Simulation summary

When orthorhombic Ge2 N2 O1 [Cmc2_1] (-2% uniaxial strain along [010]) is calculated with GGA-PBEsol (remark: without LO-TO splitting), the top optical phonon is 879 cm⁻¹.

When tetragonal Cs1 Mg1 Na1 Se2 [I-4m2] is calculated with LDA, the lowest optical phonon at the zone centre (negative if imaginary) is 52.76 cm⁻¹.

When tetragonal Hf5 Hg1 [P4/mmm] is calculated with MACE-MPA-0 (machine-learned potential), the volume is 22 Å³ per atom.

We ran HSE on cubic Al1 Pt2 V1 [Fm-3m] and found that its net moment is 0.6 μB per atom.

When rhombohedral Al1 Ga1 O6 Zn3 [R3m] is calculated with HISS, the computed band gap is 4.2 eV.

When orthorhombic Cu1 Mg3 Ni2 [Cmmm] is calculated with GGA-PBEsol, the energy of formation is -0.1 eV per atom.

When rhombohedral Be1 Cd4 S4 Se1 [R3m] is calculated with GGA-PBEsol, the elastic Debye temperature is 212.3 K.

When tetragonal Ag2 Fe1 Pd3 [P4/mmm] is calculated with GGA-PBEsol (remark: doubtful: it relaxed to a cell whose proportions differ from the given one's by over 8%), the transverse speed of sound in a polycrystal is 2.219 km/s and the elastic Debye temperature is 302.7 K.